Computed values

We ran a collision-limit estimate on CCSD(T)//PBE0-D3(BJ) on the gas-phase reaction [Y(SMe)3]2 → 2 Y(SMe)3 (remark: not checked against measurements) and found that its log10 of an upper bound on the high-pressure rate constant in s⁻¹ at 200 °C is -14.2, its log10 of an upper bound on the high-pressure rate constant in s⁻¹ at 300 °C is -8.4 and its log10 of an upper bound on the high-pressure rate constant in s⁻¹ at 400 °C is -4.3.

We ran a collision-limit estimate on ωB97M(2)//PBE0-D3(BJ) on the gas-phase reaction [La(OtBu)3]2 → 2 La(OtBu)3 (remark: not checked against measurements) and found that its log10 of an upper bound on the high-pressure rate constant in s⁻¹ at 200 °C is -7.4, its log10 of an upper bound on the high-pressure rate constant in s⁻¹ at 300 °C is -2.6 and its log10 of an upper bound on the high-pressure rate constant in s⁻¹ at 400 °C is 0.8.

When the gas-phase reaction GaH2(OiPr) → GaH(OiPr) + H is calculated with a collision-limit estimate on ωB97M(2)//PBE0-D3(BJ) (remark: not checked against measurements), the log10 of an upper bound on the high-pressure rate constant in s⁻¹ at 200 °C is -20.4, the log10 of an upper bound on the high-pressure rate constant in s⁻¹ at 300 °C is -13.9 and the log10 of an upper bound on the high-pressure rate constant in s⁻¹ at 400 °C is -9.4.

We ran a collision-limit estimate on CCSD(T)//PBE0-D3(BJ) on the gas-phase reaction NiBr → Ni + Br (remark: not checked against measurements; a ground state's spin is unsure) and found that its log10 of an upper bound on the high-pressure rate constant in s⁻¹ at 200 °C is -19.3, its log10 of an upper bound on the high-pressure rate constant in s⁻¹ at 300 °C is -13.4 and its log10 of an upper bound on the high-pressure rate constant in s⁻¹ at 400 °C is -9.2.

When the gas-phase reaction SnCl2(OiPr)2 → SnCl2(OiPr) + OiPr is calculated with a collision-limit estimate on r2SCAN-D4//PBE0-D3(BJ) (remark: not checked against measurements), the log10 of an upper bound on the high-pressure rate constant in s⁻¹ at 200 °C is -10.5, the log10 of an upper bound on the high-pressure rate constant in s⁻¹ at 300 °C is -5.0 and the log10 of an upper bound on the high-pressure rate constant in s⁻¹ at 400 °C is -1.2.

When the gas-phase reaction SnCl4(OH2) → SnCl4 + H2O is calculated with a collision-limit estimate on ωB97M(2)//PBE0-D3(BJ) (remark: not checked against measurements; at the collision or kT/h limit), the log10 of an upper bound on the high-pressure rate constant in s⁻¹ at 200 °C is 13.0.

We ran a collision-limit estimate on ωB97M(2)//PBE0-D3(BJ) on the gas-phase reaction MoCl(NH2)4 → MoCl(NH2)3 + NH2 (remark: not checked against measurements; a ground state's spin is unsure) and found that its log10 of an upper bound on the high-pressure rate constant in s⁻¹ at 200 °C is -11.0, its log10 of an upper bound on the high-pressure rate constant in s⁻¹ at 300 °C is -5.8 and its log10 of an upper bound on the high-pressure rate constant in s⁻¹ at 400 °C is -2.2.

When the gas-phase reaction Rh(hfac)(cod) → Rh(hfac) + cod (cod: 1,5-cyclooctadiene, hfac: hexafluoroacetylacetonato) is calculated with a collision-limit estimate on ωB97M(2)//PBE0-D3(BJ) (remark: not checked against measurements; the functionals disagree widely; a ground state's spin is unsure), the log10 of an upper bound on the high-pressure rate constant in s⁻¹ at 200 °C is -24.1, the log10 of an upper bound on the high-pressure rate constant in s⁻¹ at 300 °C is -16.1 and the log10 of an upper bound on the high-pressure rate constant in s⁻¹ at 400 °C is -10.5.

We ran a collision-limit estimate on PBE0-D3(BJ) on the gas-phase reaction Pd(triaz)2 → Pd(triaz) + triaz (triaz: 1,3-diisopropyltriazenido) (remark: not checked against measurements) and found that its log10 of an upper bound on the high-pressure rate constant in s⁻¹ at 200 °C is -11.3, its log10 of an upper bound on the high-pressure rate constant in s⁻¹ at 300 °C is -5.5 and its log10 of an upper bound on the high-pressure rate constant in s⁻¹ at 400 °C is -1.3.

We ran a collision-limit estimate on CCSD(T)//PBE0-D3(BJ) on the gas-phase reaction NbCl4(OtBu) → NbCl4 + OtBu (remark: not checked against measurements) and found that its log10 of an upper bound on the high-pressure rate constant in s⁻¹ at 200 °C is -18.8, its log10 of an upper bound on the high-pressure rate constant in s⁻¹ at 300 °C is -12.1 and its log10 of an upper bound on the high-pressure rate constant in s⁻¹ at 400 °C is -7.4.

We ran a collision-limit estimate on CCSD(T)//PBE0-D3(BJ) on the gas-phase reaction AsPhCl2 → AsCl2 + Ph (remark: not checked against measurements) and found that its log10 of an upper bound on the high-pressure rate constant in s⁻¹ at 200 °C is -14.2, its log10 of an upper bound on the high-pressure rate constant in s⁻¹ at 300 °C is -8.4 and its log10 of an upper bound on the high-pressure rate constant in s⁻¹ at 400 °C is -4.3.

We ran a collision-limit estimate on PBE0-D3(BJ) on the gas-phase reaction Sn(GeH3)Cl3 → SnCl3 + GeH3 (remark: not checked against measurements) and found that its log10 of an upper bound on the high-pressure rate constant in s⁻¹ at 200 °C is -9.4, its log10 of an upper bound on the high-pressure rate constant in s⁻¹ at 300 °C is -4.5 and its log10 of an upper bound on the high-pressure rate constant in s⁻¹ at 400 °C is -1.1.

We ran a collision-limit estimate on PBE0-D3(BJ) on the gas-phase reaction ReCp(vtms)(CO)2 → ReCp(CO)2 + SiMe3(vinyl) (vtms: vinyltrimethylsilane) (remark: not checked against measurements) and found that its log10 of an upper bound on the high-pressure rate constant in s⁻¹ at 200 °C is -5.3, its log10 of an upper bound on the high-pressure rate constant in s⁻¹ at 300 °C is -0.8 and its log10 of an upper bound on the high-pressure rate constant in s⁻¹ at 400 °C is 2.3.

We ran a collision-limit estimate on CCSD(T)//PBE0-D3(BJ) on the gas-phase reaction Hf(NMe2)3(NSi2H6) → Hf(NMe2)3 + NSi2H6 (NSi2H6: disilylamido) (remark: not checked against measurements) and found that its log10 of an upper bound on the high-pressure rate constant in s⁻¹ at 200 °C is -35.4, its log10 of an upper bound on the high-pressure rate constant in s⁻¹ at 300 °C is -25.8 and its log10 of an upper bound on the high-pressure rate constant in s⁻¹ at 400 °C is -19.0.

We ran a collision-limit estimate on ωB97M-V//PBE0-D3(BJ) on the gas-phase reaction TaOCl3 → TaOCl2 + Cl (remark: not checked against measurements) and found that its log10 of an upper bound on the high-pressure rate constant in s⁻¹ at 200 °C is -34.1, its log10 of an upper bound on the high-pressure rate constant in s⁻¹ at 300 °C is -25.2 and its log10 of an upper bound on the high-pressure rate constant in s⁻¹ at 400 °C is -18.9.

We ran a collision-limit estimate on CCSD(T)//PBE0-D3(BJ) on the gas-phase reaction Zr(MeCp)(OEt)3 → Zr(MeCp)(OEt)2 + OEt (remark: not checked against measurements) and found that its log10 of an upper bound on the high-pressure rate constant in s⁻¹ at 200 °C is -29.5, its log10 of an upper bound on the high-pressure rate constant in s⁻¹ at 300 °C is -20.8 and its log10 of an upper bound on the high-pressure rate constant in s⁻¹ at 400 °C is -14.6.